With AM05, we obtain for the point defect Ge$_\text{Nb}$ in NbAu$_{2}$ (P6/mmm) (site fraction 1/9) a density of states within about 0.4 eV of the Fermi level of 0.468 states/eV per atom.